transition-state theory on ωB97M-V//r2SCAN+rVV10 gives the reaction O-H* + O-HfCl3* → (O)2HfCl2* + HCl (later ligand exchange; following O-H* + HfCl4 → O-HfCl3* + HCl; the grafted Hf is bonded to one O and one OH of the surface) on amorphous HfO2 with 6.7 OH per nm² (1.19 nm² cell) (remark: r2SCAN+rVV10 missed its lab check on barriers; a higher saddle may lie on the way; may be largely strain; one patch of a glass that a learned potential made; the products lie above the transition state) a log10(k/s⁻¹) at 100 °C of -0.8, a log10(k/s⁻¹) at 200 °C of 1.9, a log10(k/s⁻¹) at 300 °C of 3.7 and a log10(k/s⁻¹) at 400 °C of 4.9.
PBE0-D3(BJ) on r2SCAN+rVV10 geometries gives the reaction La-O + CH3OH → La-OCH3 + H-O of one molecule with one La-O bond in non-crystalline La₂Si₂O₇ (at one 2.16 Å bond selected for low transition-state and product energies, attacked La coordinated by 6 O, leaving O by 3 La, La–O–La angles of 127° and 138° to the breaking bond) (remark: a learned potential made the glass; the starting state may be no true minimum) a calculated Γ–Γ gap of the periodic cell at the reactant-complex geometry of 6.83 eV.
LAK on r2SCAN geometries predicts that an O atom (bonded to 2 Ga and 1 Zn; 2.67 Å from the defect) at interstitial H (charge -1; as H on metal; nearest metals Zn at 1.7 Å, Ga at 1.7 Å, Zn at 2.8 Å, Ga at 3.1 Å and Ga at 3.1 Å) in a-Ga-Zn-O (cation ratio Ga:Zn = 5:1) (remark: such values missed their lab check; a learned potential made the glass; usually not the lowest form at this charge) has a ¹⁷O quadrupolar coupling constant C_Q of 4.35 MHz.
DD-PBE0 on HSE06 geometries gives Mg_Al in θ-alumina (charge +1, spin 1, on the Al site with 6 O at a mean 1.93 Å, about Cs symmetry) a sum of Al atomic spin populations of -0.03 electrons, a sum of Mg atomic spin populations of -0.01 electrons and a sum of O atomic spin populations of 2.03 electrons.